## Li2Fe2PAs in P4mm, spins alternating (110) planes
GGA-PBEsol results
electronic DOS in a window of about ±0.4 eV centered on the Fermi energy: 0.468 states/eV per atom
maximum spin magnetic moment on a single atom: 1.004 μ_B